DFT results

| Formula | Space group | Case | Functional | Atomic volume [A^3/atom] |
|---|---|---|---|---|
| rhombohedral CaCu2Sn | R-3m, #166 | - | r2SCAN | 21 |
| Rb2LiBi | Cmcm | -1% biaxial strain in the (001) plane | vdW-DF-C09 | 39 |